{"formula": "elementary step CH2CHCH(CH2)O* + * → CH2CH(O)CHCH* + H* on Ir(111)", "xc": "harmonic transition-state theory on optB88-vdW//rev-vdW-DF2", "remark": "the same calculation in rev-vdW-DF2 missed its lab check on barriers", "log10 of the forward rate coefficient in s⁻¹ at 200 °C": 7.4, "log10 of the forward rate coefficient in s⁻¹ at 300 °C": 8.4, "log10 of the forward rate coefficient in s⁻¹ at 400 °C": 9.1, "log10 of the reverse reaction rate per site in s⁻¹ at unit coverages and 300 °C": 8.4}
{"formula": "(0001)-oriented wurtzite-phase ZnO, surface-hydroxylated to 5.6 bridging OH groups/nm²", "case": "reacted SiCl4 (split into Cl3Si (on O) and Cl (on Zn)), adsorbed at an areal density of 0.92/nm²", "xc": "r2SCAN on r2SCAN+rVV10 geometries", "remark": "the slab has an unscreened polarization field; other products may be lower", "E_vac(with adsorbate) − E_vac(without adsorbate) [eV]": 1.74}
{"formula": "reaction 2 Ni(CH2CHCH2)2(g) + 4 SiHCl3(g) → Ni2Si(s) + 3 SiCl4(g) + 4 CH3CHCH2(g)", "xc": "RPBE//rev-vdW-DF2", "remark": "this method missed its lab check, putting depositions too far uphill", "ZPE-uncorrected reaction energy (electronic energies only) [eV]": -4.61, "reaction free energy at 200 °C with each gas at 1 bar [eV]": -5.05, "reaction free energy at 300 °C with each gas at 1 bar [eV]": -5.20, "reaction free energy at 400 °C with each gas at 1 bar [eV]": -5.34}
{"formula": "unsupported 5-cation-layer ZrO2 (101) slab cleaved from the tetragonal P42/nmc phase", "case": "hkl in the 3.6 × 3.6 × 5.2 Å cell setting, 5 H2O/45 Å² adsorbed on each face", "xc": "r2SCAN+rVV10", "remark": "not checked against measurements", "surface stress along the 7.19 Å cell edge (tensile positive) [N/m]": -1.16, "surface stress component perpendicular to the 7.19 Å axis (positive in tension) [N/m]": 1.04, "magnitude of the surface stress f_xy (x along the 7.19 Å cell edge) [N/m]": 0.05}